DFT results

r²SCAN+U gives NiCrF5 in C2/c, no. 15 a theoretical density of 3.99 g/cm3 and a decomposition energy (negative if stable) of 84 meV atom⁻¹.
r²SCAN+rVV10 gives SrCdSb2 in Pnma, no. 62 a ΔH_f of -0.70 eV per atom.
r²SCAN+rVV10 gives K2MgSc2S5 in R3m, no. 160 (remark: the crystal is unstable) a S release energy relative to solid S of 3.06 eV per S atom.
DFT (r2SCAN) gives Pd2PtAg in R-3m a theoretical density of 13.83 g/cm3, a decomposition energy (negative if stable) of 23 meV atom⁻¹, a cohesive energy (E_coh) of 4.22 eV per atom and a density of states at the Fermi energy of 0.99 per eV per atom.
DFT (r2SCAN) gives Gd2ZnTiO6 in P21/c, no. 14 a relative mass increase Δm/m_0 for the first Si uptake step of 2.7 %.
DFT (r2SCAN) gives BaPa2O6 in P-3m1 a theoretical density of 8.64 g/cm3, a decomposition energy (negative if stable) of -22 meV atom⁻¹ and a cohesive energy (E_coh) of 7.30 eV per atom.
HSEsol gives CdBrCl in P-3m1, no. 164 an average volume per atom of 28.2 Å³/atom.
DFT (r2SCAN) predicts that Th2IrP2 in I4/mmm, no. 139 has a ΔH_f of -1.29 eV per atom.